Task: estimate the DFT (PBEsol) result for a Bi_Fe center (site 1 of 2) in alpha-FeMoO4 (space group C2/m) (substitution level 1/4).
Answer: substitution energy E_sub 1.68 eV

Q: What does DFT (r2SCAN) give for a Sb_Hg center in Ag2HgSiS4 (space group Pmn21) (substitution level 1/4)?
A: The substitution energy E_sub is 1.16 eV.

Task: estimate the DFT-LDA result for a C_Ge center (site 3 of 5) in SnGe5Si8 (space group Imm2) (substitution level 1/10) (remark: doubtful: it includes the strain energy of another functional's geometry).
Answer: substitution energy E_sub 1.79 eV

Task: estimate the DFT (PBEsol) result for an As_N center in Ti4BN2 (space group Cmcm) (substitution level 1/12).
Answer: substitution energy E_sub 5.21 eV

Task: estimate the hybrid DFT (HSE06) result for an Al_Cd center (site 3 of 3) in ordered Cd0.5Hg0.5Te (space group P3m1) (substitution level 1/9) (remark: doubtful: it includes the strain energy of another functional's geometry).
Answer: substitution energy E_sub 0.89 eV

Q: What does MACE-MPA-0 (machine-learned potential) give for an Ag_Pt center (next to 3 Al and 6 Hf) in HfPtAl (space group P-62m) (substitution level 1/9)?
A: The substitution energy E_sub is 2.50 eV.

Q: What does DFT (PBEsol) give for a Ba_Cs center (5-fold site) in Cs3MnO3 (space group P1) (substitution level 1/12) (remark: doubtful: it includes the strain energy of another functional's geometry)?
A: The substitution energy E_sub is -0.62 eV.

Q: What does DFT (PBEsol) give for a Sc_Fe center in naquite (FeSi) (substitution level 1/32) (remark: doubtful)?
A: The substitution energy E_sub is 1.28 eV.